Calculated properties

| Compound | Symmetry | Theory | Remark | Energy of mixing from HgZnTe2 and HgCdTe2 in the P-4m2 structure [meV/atom] |
|---|---|---|---|---|
| Hg₂ZnCdTe₄ | I4̄2m, No. 121 | PBE+D3(BJ) | doubtful: it includes the strain energy of another functional's geometry | -1.678 |